Mg2Cd5STe6 [Cm] was studied in r2SCAN, where its lattice constant a equals 32.52 Å, its lattice constant b equals 4.553 Å, its lattice constant c equals 6.390 Å, its density equals 5.040 g/cm³, its mean distance to the nearest neighbour equals 2.725 Å and its β of the conventional cell equals 101.2 °. When V3O5 (P2/c) at ambient pressure is measured, the density is 4.73 g/cm³. high-temperature V3O5 [C2/c] (at 2.5 GPa) was studied in r2SCAN, where its lattice constant a equals 10.01 Å, its lattice constant b equals 4.962 Å, its lattice constant c equals 6.988 Å, its density equals 4.811 g/cm³, its mean distance to the nearest neighbour equals 1.897 Å and its shortest distance from V to its first shell of neighbours equals 1.821 Å.